DFT results

Compound & Symmetry & Functional & Result \\
\hline
tetragonal Ba4La2Cu2O9 & P-4n2, No. 118 & r²SCAN shifted to the HSE06 gap & onset of direct absorption at 1 per μm 3.55 eV; calculated onset above band gap 0.00 eV; onset of direct absorption at 10 per μm 3.57 eV; direct absorption at 589 nm 0.00 per μm; efficiency of an ideal solar cell 0.5 μm thick by direct absorption 1.1 % \\
BaCu4As2 & R-3m & r2SCAN meta-GGA & colour CIELAB (L*) 74; colour CIELAB (a*) 1; colour CIELAB (b*) 5; colour CIELAB (C*) 5 \\